Simulation summary

| Compound | Symmetry | System | Theory | Remark | Result | measured |
|---|---|---|---|---|---|---|
| In7N2P4As | R3m | -1.5% uniaxial strain along [11-20] | PET-MAD-S 1.6 (machine-learned potential) | - | lowest optical phonon at the zone centre (negative if imaginary) 28.15 cm⁻¹ | - |
| B4 magnesium selenide | - | (11-20) in-plane biaxial strain of +1.5% | HSE06+BSE | - | refractive index at 589 nm with excitons 2.447 | unstrained MgSe (rock salt, Fm-3m): refractive index = 2.44 (at 589 nm) |
| B3 beryllium sulfide | - | - | hybrid DFT (HSE06) | - | computed band gap 4.15 eV | band gap = 5.5 eV |
| WPbF6 | Fm-3m, cubic | fixed CaWF6 cell | DFT (LDA) | without LO-TO splitting | highest zone-center phonon 793 cm-1 | - |
| IrKCs2H6 | Fm-3m, cubic | - | hybrid DFT (HSE06) | - | computed band gap 3.92 eV | - |
| ZnCuAgGeTe4 | I-4, tetragonal | (001) in-plane biaxial strain of +1.5% | HSE12s | - | energy relative to the unstrained cell 2.351 meV/atom; mean in-plane stress, positive in tension 0.845 GPa | - |
| WO2 (tungsten dioxide) | Fm-3m, cubic | - | PET-MAD-S 1.6 (machine-learned potential) | without LO-TO splitting | highest zone-center phonon 520 cm-1 | - |
| ScLa3O | Pm-3m, cubic | - | sX-LDA | - | computed band gap 0.00 eV | - |
| Sn2GeC9 | P3m1, trigonal | - | rMS-RPBEl | - | formation energy 0.91 eV/atom | - |
| Y3As2Bi | P-3m1, trigonal | (0001) in-plane biaxial strain of +0.8% | DFT (PBEsol) | - | density of states within about 0.2 eV of the Fermi level 0.223 states/eV per atom; energy relative to the unstrained cell 1.087 meV/atom; mean in-plane stress, positive in tension 0.848 GPa | - |
| AuPt2Hf | I4/mmm, tetragonal | (001) in-plane biaxial strain of +1% | HISS+SOC | - | computed band gap 0.00 eV | - |
| TiAl2 | Cmcm | - | DFT (r2SCAN) | - | density 3.530 g/cm³; mean distance to the nearest neighbour 2.733 Å; lattice constant a 3.951 Å; lattice constant b 12.85 Å; lattice constant c 3.775 Å; mean distance from the Ti site to its 12 nearest neighbours 2.826 Å | TiAl2 (I41/amd): density = 3.512 g/cm³ (X-ray density) |
| SrCaGe2Se4 | P2/m | +2.4% biaxial strain in the (001) plane | PET-OMat-S (machine-learned potential) | - | volume 26.9 Å³/atom | - |
| Sc3AlN4 | Pm-3m | - | hybrid DFT (HSE06) | - | computed band gap 1.43 eV | - |
| Pt2TaSSe5 | P3m1, trigonal | - | HSE12+SOC | - | computed band gap 0.00 eV | - |
| KGaSn | P63/mmc | - | DFT (LDA) | - | formation energy -0.23 eV/atom | - |
| HfSn2SiO8 | Cmm2, orthorhombic | - | DFT (r2SCAN) | without LO-TO splitting | highest zone-center phonon 824 cm-1 | - |
| NaRbS | P4/nmm, tetragonal | ε_[001] = +1%, uniaxial | DFT (PBEsol) | - | lattice constant a 4.635 Å; lattice constant c 7.617 Å; density 2.852 g/cm³; mean distance to the nearest neighbour 2.988 Å; shortest distance from Rb to its first shell of neighbours 3.340 Å; longest distance from Rb to its first shell of neighbours 3.546 Å | unstrained NaRbS (anti-PbFCl, P4/nmm): a = 4.711, c = 7.56 Å |
| Ti2GeO6 | P-31m, trigonal | - | DFT (PBEsol) | - | volume 9.8 Å³/atom | - |
| BaCdGa3 | F222 | - | DFT (r2SCAN) | - | volume 23.7 Å³/atom | - |
| Mg3ZnSe4 | P-43m | - | DFT (PBEsol) | - | bulk modulus 52 GPa | - |
| ZnIr3 | Cmmm, orthorhombic | - | hybrid DFT (HSE06) | - | bulk modulus 307 GPa | - |
| TaHf2Se3Te3 | P3m1, trigonal | (0001) in-plane biaxial strain of -3% | rVV10 | - | density of states within about 0.2 eV of the Fermi level 0.461 states/eV per atom; energy relative to the unstrained cell 17.27 meV/atom; mean in-plane stress, positive in tension -3.491 GPa | - |
| Sr2BN2Cl | R-3m | - | BEEF-vdW | - | bulk modulus 44 GPa | - |